{"compound": "monoclinic HfO2", "space_group": "P21/c", "system": "Ta on Hf's site next to interstitial N, charge 0, on the O site with 3 Hf at 2.04 to 2.14 Å, atom: O with 1 N at 1.49 Å, 1 Ta at 2.02 Å and 2 Hf at 2.18 to 2.67 Å, part of the defect", "method": "PBEsol ΔSCF on r2SCAN geometries", "remark": "such values missed their lab check", "core-level O 1s binding-energy shift (relative to the mean over O's sites in the perfect crystal) [eV]": 1.41}
{"compound": "TaB2", "space_group": "P6/mmm", "system": "F trapped at a vacancy of B", "method": "PBEsol on rescaled r2SCAN geometries", "remark": "not checked against measurements; the real crystal is probably full of vacancies, unlike this ideal one", "log10 of the vacancies per host atom needed to trap half of the F (100 °C)": -26.3, "log10 of the vacancies per host atom needed to trap half of the F (400 °C)": -14.9, "log10 of the vacancies per host atom needed to trap half of the F (800 °C)": -9.6}
{"compound": "hydroxylated wurtzite ZnO(0001) surface with 5.6 OH per nm² in bridge sites", "system": "Zn atom (bonded to 2 C, and to O and 2 Zn of the surface) of intact adsorbed ZnEt2, coverage 0.92 per nm²", "method": "r2SCAN ΔSCF on r2SCAN+rVV10 geometries", "remark": "its lab check passed, but had no case like this; the slab has an unscreened polarization field; the slab's own field lowers the top's lines by roughly 0.2 eV against the substrate's; at best metastable, as a reacted form is lower; a bond of the surface opens", "core-level Zn 2p3/2 binding-energy shift (relative to the substrate's own line) [eV]": 1.12, "initial-state part of the Zn 2p3/2 shift (relative to the substrate's own line) [eV]": 1.60}
{"compound": "adsorbed Al(CH3)2ClI → adsorbed Al(CH3)2I + adsorbed Cl on η2-CuAl(001) with Al/Cu termination, lattice axes labelled so that b < c < a", "method": "r2SCAN+rVV10//rev-vdW-DF2", "remark": "the same calculation in rev-vdW-DF2 missed its lab check", "activation barrier from the adsorbed reactant [eV]": 0.67}
{"compound": "adsorbate-free Al(111)", "system": "O atom (bonded to 3 Al of the surface) of the adsorbed product of the step OMe* → O* + CH3* (earlier: OMe is adsorbed alone), coverage 0.91 per nm²", "method": "PBEsol ΔSCF on r2SCAN+rVV10 geometries", "remark": "its lab check passed, but had no case like this; the product may have lower forms", "core-level O 1s binding energy (from the Fermi level, calibrated to one measured line) [eV]": 531.09}
{"compound": "rutile SnO2", "space_group": "P42/mnm", "system": "Zn-on-Sn substitution (Zn_Sn), net spin 3 μB at charge +1 and 2 μB at charge 0", "method": "HSE06", "remark": "the same atoms are lower as another defect", "mass-weighted displacement ΔQ between the charge states (+1/0) [amu^½ Å]": 3.22, "largest displacement of an atom between the charge states (+1/0) [Å]": 0.24}
{"compound": "the reaction Nb(CH3)3Cl2* + Si* → Nb(CH3)3Cl* + SiCl* on Si-terminated NbSi2(10-12) precovered with 13.7 Si per nm²", "system": "1.53 nm² cell", "method": "RPBE//rev-vdW-DF2", "remark": "the layer has a lower arrangement that the search missed; the surface itself rearranges", "energy of the transition state less that on the clean surface, both relative to the gas [eV]": 0.58}
{"compound": "thermal ALD of Ru on Ru(10-15) from Ru(cymene)(chd), then O2, then H2", "system": "doses: 10 Pa for 2 s then 100 Pa for 10 s then 100 Pa for 10 s, with 5 s purges, chd: 1,3-cyclohexadiene, cymene: p-cymene", "method": "a mean-field microkinetic model on r2SCAN+rVV10//rev-vdW-DF2 (worse than guessing on published processes)", "remark": "this model missed its lab check; every site acts as a step edge in the model; the precursor already loosens a ligand as it lands; the model has no sink for the precursor's carbon, so any that stays limits growth; no growth of Ru; that may be false, as this functional puts deposition too far uphill; not yet steady; a gap in growth may be false, as a full layer can jam in the model", "net Ru growth per cycle (200 °C) [atoms/nm²]": 0.036}
{"compound": "an O vacancy near the interface of orthorhombic Hf0.5Zr0.5O2(100) on amorphous Al2O3", "system": "0.1 Å into the amorphous Al2O3 from interface 2, at a site bonded to 2 Al + 1 Hf + 1 Zr", "method": "HSE06", "remark": "one site in one model; a metastable level; a lower structure may be missing; this method missed its lab check", "vertical level above valence band of orthorhombic Hf0.5Zr0.5O2 (charge +1 to +2) [eV]": 2.64, "relaxation energy after the vertical transition (charge +1 to +2) [eV]": 1.77, "mass-weighted displacement ΔQ between the charge states (+2/+1) [amu^½ Å]": 3.1}
{"compound": "the aqueous cleavage of the Si-N bond of SiF3-N(SiH3)2 (a cluster model of silicon nitride) by H3PO4 with H3O⁺", "system": "3 further explicit waters, etchant at 1 mol/L, its parts already together, associative path", "method": "B3LYP-D4/C-PCM", "remark": "this method missed its lab check; ωB97M-V's Si-N barriers are far below those from measured etch rates", "Gibbs energy rise at 25 °C (between the two points that set ωB97M-V's barrier) [kJ/mol]": 37.2}
{"compound": "(001) superlattice composed of the perovskites SrTiO3 and SrZrO3", "system": "3 and 1 cation planes in turn, stress-free, space group Pc, pseudocubic axes a ≤ b, single domain at 0 K and fixed strain", "method": "LDA", "remark": "the same calculation in r2SCAN+rVV10 missed its lab check; the cell is polar, so this may be a frozen ferroelectric's response; its symmetry isn't settled; omits the quantum motion that keeps real SrTiO3 non-polar", "permittivity between fields of ±1 MV/cm (normal to the layers)": 102, "polarization induced by 1 MV/cm (normal to the layers, in the stiffer sense) [μC/cm²]": 8.05, "energy density stored at 1 MV/cm (normal to the layers, in the stiffer sense) [J/cm³]": 3.92, "polarization induced by 1 MV/cm (normal to the layers, in the softer sense) [μC/cm²]": 9.89, "energy density stored at 1 MV/cm (normal to the layers, in the softer sense) [J/cm³]": 3.20}
{"compound": "bare Nb(110) substrate", "system": "ordered monolayer of the phosphonic acid C6H7O3P (R-PO(OH)2 → RPO3H* + ½ H2, R = phenyl), 4.34 molecules per nm², 2 per cell", "method": "rev-vdW-DF2", "remark": "this kind of calculation missed its lab check; such changes were mostly too negative", "change in work function on coating [eV]": -2.47}
{"compound": "a C dangling bond (backed by three Si) with Sb in place of the C near the interface of SiO2 on the polar faces of 4H-SiC", "system": "1.0 Å into the 4H-SiC from interface 2, the C face, (000-1), of 4H-SiC against SiO2", "method": "HISS", "remark": "one site in one model; one charge is only metastable; its depth differs with its charge; the same calculation in HSE06 missed its lab check", "transition level above valence band of 4H-SiC (+2/+1) [eV]": -0.07}
{"compound": "α-Al2O3", "space_group": "R-3c", "system": "Zn–Si complex (Zn_Al–Si_Al), charge +1, spin 1/2, about C1 symmetry, nucleus: O with 3 Al at 1.87 to 1.94 Å and 1 Zn at 2.06 Å, 2.56 Å from the atom with the most spin", "method": "HSE06", "principal ¹⁷O hyperfine value (smallest in size) [MHz]": 5.25, "principal ¹⁷O hyperfine value (middle in size) [MHz]": 5.32, "principal ¹⁷O hyperfine value (largest in size) [MHz]": -97.0, "core-polarization part of the isotropic ¹⁷O hyperfine coupling [MHz]": 28.5}
{"compound": "zinc-blende SiGe", "space_group": "F-43m", "system": "vanadium at an interstitial site, an ordered alloy, charge 0, spin 1/2, about C3v symmetry, nucleus: Ge with 4 Si at 2.40 to 2.48 Å and 1 V at 2.78 Å, 2.78 Å from the atom with the most spin, mean of 3 alike", "method": "HSE06", "remark": "the ground state is unsure; the isotropic part lacks core polarization", "principal ⁷³Ge hyperfine value (smallest in size) [MHz]": 1.12, "principal ⁷³Ge hyperfine value (middle in size) [MHz]": 1.81, "principal ⁷³Ge hyperfine value (largest in size) [MHz]": -6.84}
{"compound": "outward hopping of F atoms at the stepped (211) facet of Rh", "system": "the most weakly bound atom of an adsorbed layer of 5.6 F atoms/nm² (4 per cell), with the others left on the surface, from its most stable site up to 2.15 Å deep to that on the surface", "method": "RPBE on rescaled rev-vdW-DF2 geometries", "remark": "not checked against measurements; metastable, as a structure with a displaced host atom lies lower; the saddle leads to a state with a displaced host atom", "overall barrier (without zero-point energy) [eV]": 0.00}
{"compound": "alpha-quartz SiO2", "space_group": "P3221", "system": "Cu–Zr complex (Cu_i–Zr_Si), charge 0, spin 1/2, about C1 symmetry, nucleus: Zr with 4 O at 1.93 to 2.00 Å and 1 Cu at 2.61 Å, part of the defect, 2.61 Å from the atom with the most spin", "method": "r2SCAN on HSE06 geometries", "remark": "not checked against measurements; this charge is never the stable one", "quadrupole coupling eQVzz/h of ⁹¹Zr [MHz]": 30.6}
{"compound": "surface reaction MoO2Br2_ad → MoO2Br_ad + Br_ad on Si-terminated Mo3Si(110) in the presence of 17.7 coadsorbed Mo per nm²", "system": "1.35 nm² cell", "method": "r2SCAN+rVV10//rev-vdW-DF2", "remark": "the same calculation in rev-vdW-DF2 missed its lab check on clean surfaces' barriers; the clean surface's value is doubtful", "energy of the transition state less that on the clean surface, both relative to the gas [eV]": -5.18}
{"compound": "near-interface V_Si decorated with H at the HfO2–Si(001) interface", "system": "3.1 Å into the Si from interface 1, the upper (001) face of Si against HfO2", "method": "HSE06", "remark": "one site in one model", "net spin moment (charge state -2) [μB]": 1, "length of the H atom's shortest bond, to Si (charge state -2) [Å]": 1.498, "intrinsic atomic orbital (IAO) charge of the H atom (charge state -2) [e]": -0.06, "largest Hirshfeld spin of one atom, on Si (charge state -2) [μB]": 0.24}
{"compound": "Ni3Al", "space_group": "Pm-3m", "system": "He at a vacancy trap on the Al sublattice", "method": "r2SCAN+rVV10 on rescaled r2SCAN geometries", "remark": "not checked against measurements; run without spin, though r2SCAN would give the crystal moments", "log10 of the vacancies per host atom needed to trap half of the He (100 °C)": -37.3, "log10 of the vacancies per host atom needed to trap half of the He (400 °C)": -20.7, "log10 of the vacancies per host atom needed to trap half of the He (800 °C)": -13.0}
{"compound": "Sr-doped polar orthorhombic HfO2 (Pca2₁) with Sr on 6.25% of cation sites and charge-compensating vacancies on 3.12% of O sites", "system": "(111) film at -2% biaxial strain, one quasi-random Hf30Sr2O62 cell, uniform polarization reversal with the polar and spacer layers swapping roles", "method": "r²SCAN", "remark": "the same calculation in r2SCAN+rVV10 missed its lab check; real films switch at far lower fields", "intrinsic coercive field from the path's steepest slope (forward) [MV/cm]": 7.4, "intrinsic coercive field from the path's steepest slope (backward) [MV/cm]": 4.2}
{"compound": "short-circuited RuO2(100)/Hf0.5Zr0.5O2(001)/RuO2(100) capacitor with a polar Pca2_1 film and O-terminated electrodes", "system": "8 cation planes thick, ordered alloy, rutile RuO2 strained to fit the film, abrupt single-domain model, polarization counted from cubic fluorite, with 1/2 H added for each outermost cation at its top interface, at the bottom electrode", "method": "spin-polarized r2SCAN+rVV10 on geometries relaxed without spin", "remark": "the same calculation in r2SCAN+rVV10 missed its lab check; an electrode reconstructed; sensitive to spin; includes any change in the interface's bonding", "change in the electron barrier on polarization switching (pointing away from the electrode minus toward it) [eV]": 1.71}
{"compound": "W on Ga's site with added H near the interface of amorphous Al2O3 on β-Ga2O3(-201)", "system": "2.3 Å into the β-Ga2O3 from interface 1", "method": "HSE06", "remark": "one site in one model; the passivant doesn't stay bonded at the defect; its depth differs with its charge", "net spin moment (charge state +3) [μB]": 1, "largest Hirshfeld spin of one atom, on W (charge state +3) [μB]": 0.76}
{"compound": "WO2(NH2)Cl···NH3 precursor complex on the gas-phase protolysis pathway to WO2(NH2)2 + HCl", "system": "singlet", "method": "PBE0-D3(BJ)//ωB97X-D3(BJ)", "remark": "not checked against measurements", "enthalpy at 298 K relative to the separated reactants [kJ/mol]": -67.0}
{"compound": "gas-phase abstraction pathway from HfCl4 + GeH3 to HfCl3 + GeH3Cl", "method": "ωB97X-D3(BJ)", "reaction entropy at 298 K and 1 bar [J/(mol K)]": 13.3, "zero-point contribution to the reaction enthalpy [kJ/mol]": 7.6}
{"compound": "amorphous In-Ga oxide (In:Ga = 1:1)", "system": "defect-free, quenched sample 7", "method": "LAK ΔSCF on r2SCAN geometries", "remark": "such values missed their lab check; a learned potential made the glass", "change in the mean binding-energy difference O 1s less In 3d (relative to crystalline In2O3) [eV]": 0.14, "change in the mean binding-energy difference O 1s less Ga 2p (relative to crystalline β-Ga2O3) [eV]": -0.33}
{"compound": "4H-SiC", "space_group": "P63mc", "system": "Rh on Si's site, 4H polytype, charge -1, spin 1, on the hexagonal site of Si, about Cs symmetry, nucleus: C with 3 Si at 1.83 to 1.84 Å and 1 Rh at 2.06 Å, 2.06 Å from the atom with the most spin", "method": "r2SCAN on HSE06 geometries", "remark": "the ground state is unsure; in a test radical the isotropic part was over 25% off the all-electron value", "isotropic ¹³C hyperfine coupling a [MHz]": 15.8, "axial ¹³C hyperfine coupling b (A∥ = a + 2b) [MHz]": 7.91}
{"compound": "planar-constrained hexagonal h-AlN with 16.7% of the cations replaced by Ca and 16.7% by Hf", "system": "clamped to the wurtzite phase's (0001) plane at -2% biaxial strain, one quasi-random Al32Ca8Hf8N48 cell", "method": "HSE06 on r2SCAN+rVV10 geometries", "remark": "this method missed its lab check", "calculated band gap (counting any defect levels) [eV]": 2.60}
{"compound": "wet-etch reaction in which aqueous HF2⁻ breaks the Ge-Ge bond of germanium modeled as a Ge(GeH3)(OH)2-GeH3 cluster", "system": "1 further explicit water, etchant at 1 mol/L, associative path", "method": "PBE0-D3(BJ)/SMD//B3LYP-D4", "remark": "this method missed its lab check; with so few waters the separated reactants lie too high, so the etchant seems too reactive", "Gibbs energy of the reactant complex relative to the separated reactants (25 °C) [kJ/mol]": 15.5, "Gibbs energy of the first transition state relative to the separated reactants (Ge-F forms, 25 °C) [kJ/mol]": 60.0, "Gibbs energy of the first intermediate relative to the separated reactants (adduct, 25 °C) [kJ/mol]": 41.6, "Gibbs energy of the second transition state relative to the separated reactants (Ge-Ge breaks, 25 °C) [kJ/mol]": 112.9, "Gibbs energy of the second intermediate relative to the separated reactants (with the bond broken and a new group on the center, 25 °C) [kJ/mol]": 110.8, "Gibbs energy of the third transition state relative to the separated reactants (2 H transfers, 25 °C) [kJ/mol]": 112.3}
{"compound": "non-defective Al-O bond near the Al2O3-on-Ge(001) interface", "system": "0.9 Å into the amorphous Al2O3 from interface 1, the upper (001) face of Ge against Al2O3, total charge 0, reaction: Al-O + H2O → Al-OH + H-O", "method": "r²SCAN", "remark": "one path at one site in one model; an end point may not be fully relaxed; the end is hardly a minimum; not checked against measurements", "energy of the final state relative to the neutral site alone and H2O in the gas [eV]": 0.15}
{"compound": "planar-constrained hexagonal h-GaN with 8.33% of the cations replaced by Mg and 8.33% by Hf", "system": "clamped to the wurtzite phase's (0001) plane at -2% biaxial strain, one quasi-random Ga40Mg4Hf4N48 cell", "method": "r2SCAN+rVV10", "effective coordination number of Ga": 3.1, "mean bond length of Ga [Å]": 1.827, "effective coordination number of Mg": 3.4, "mean bond length of Mg [Å]": 1.954, "effective coordination number of Hf": 3.9, "mean bond length of Hf [Å]": 2.001}
{"compound": "hexafluorobutadiene adsorbed on Si(100)-(2×1), with one F on each dimer atom", "system": "coverage 0.85 per nm², intact", "method": "ωB97M-V//r2SCAN+rVV10", "remark": "not checked against measurements; at best metastable, as a reacted form is lower in r2SCAN+rVV10", "adsorption energy (negative if bound) [eV]": -0.40}